| compound | symmetry | functional | formation energy per atom [eV atom⁻¹] |
|---|---|---|---|
| sodium antimonite (NaSbO2) | C2/c | DFT-PBEsol | -1.52 |